crystal & symmetry & theory & remark & result \\
\hline
Li2MnCl4 & Cmmm & WC & - & net magnetization 0.71 μB per atom \\
orthorhombic PbSn₂S₂Se & Cmc2₁ & DFT-LDA & doubtful: it includes the strain energy of another functional's geometry & ΔE_f -0.47 eV atom⁻¹ \\